Computed values

r²SCAN run on tetragonal FeRhSn4 [I422, #97] finished: 3d-projected local density of states at the Fermi level per eV per iron atom = 0.92, 4d-projected local density of states at the Fermi level per eV per rhodium atom = 0.68, 5s-projected local density of states at the Fermi level per eV per tin atom = 0.089, 5p-projected local density of states at the Fermi level per eV per tin atom = 0.26
r²SCAN run on NaAmS2 [R-3m] finished: 6d-projected local density of states at the Fermi level per eV per americium atom = 0.055, 5f-projected local density of states at the Fermi level per eV per americium atom = 1.70, 3p-projected local density of states at the Fermi level per eV per sulfur atom = 0.23